| crystal | space group | system | functional | result | expt. |
|---|---|---|---|---|---|
| nitrogen | C2/c | under 4 GPa | HSE06+BSE | binding energy of the lowest direct exciton 4.897 eV; energy of the lowest bright exciton 7.462 eV; refractive index at 589 nm with excitons 1.519 | N2 (solid) at ambient pressure: refractive index = 1.22 (4 K) |
| Pd$_2$GaPb$_3$ | Fmm2 | - | PET-OMAD-S (machine-learned potential) | formation energy -0.2 eV/atom | - |
| Y4CoCuS2 | Amm2 | -1.5% biaxial strain in the (001) plane | DFT-LDA | density of states within about 0.2 eV of the Fermi level 0.650 states/eV per atom | - |
| Ruddlesden-Popper Ba2ZrO4 | I4/mmm | - | DD-RSH-CAM | computed smallest direct gap 6.079 eV | - |
| LiTiSe$_2$ | R$\bar{3}$m | lattice parameters set to LiCrSe$_2$ values | r2SCAN meta-GGA | mean distance to the nearest neighbour 2.627 Å; mean distance from the Ti site to its 6 nearest neighbours 2.609 Å | - |
| SrIrNi | Imma | - | HSE06 hybrid DFT | volume 18 Å³/atom | - |
| Cr$_6$InSi | Pm$\bar{3}$ | - | r2SCAN meta-GGA | density of states within about 0.2 eV of the Fermi level 0.609 states/eV per atom | - |
| CoCu$_{11}$ | C2/m | biaxial ε$_∥$ = +4.5%, (010) plane | MEAM (force field) | energy relative to the unstrained cell 35.02 meV/atom; mean in-plane stress, positive in tension 10.01 GPa | - |
| In2GaP2As | Immm | - | DFT (PBEsol) | lowest optical phonon at the zone centre (negative if imaginary) 68.45 cm⁻¹; reflectance at 589 nm 59.47 %; refractive index at 589 nm 5.004; extinction coefficient at 589 nm 3.653; refractive index at 193 nm 1.132; extinction coefficient at 193 nm 2.329 | - |
| MgRuCo$_2$C | P4/mmm | biaxial ε$_∥$ = +1.5%, (001) plane | DFT (PBEsol) | computed band gap 0.0 eV | - |
| Al6N5P | R3 | - | PET-OMAD-S (machine-learned potential) | formation energy -1.2 eV/atom | - |
| PbGeSeO$_6$ | P312 | +0.75% [0001] uniaxial strain | N12 | energy relative to the unstrained cell 0.175 meV/atom; uniaxial stress, positive in tension 0.986 GPa | - |
| Sn4ZnTe5 | R-3m | - | PET-OMat-S (machine-learned potential) | volume 31 Å³/atom | - |
| Cu$_3$TeF$_8$ | C222 | - | DFT (PBEsol) | volume 15 Å³/atom | - |
| Mn$_4$Ni | I4/m | - | SevenNet-l3i5 (machine-learned potential) | formation energy 0.0 eV/atom | - |
| LuMnRh$_2$ | Pmmm | - | PET-OMat-S (machine-learned potential) | volume 16 Å³/atom | - |